DFT results

Fe₆Si in R-3m, #166, under an applied pressure of 7.5 GPa by DFT (LDA) -> magnetization M 1.61 Bohr magnetons per atom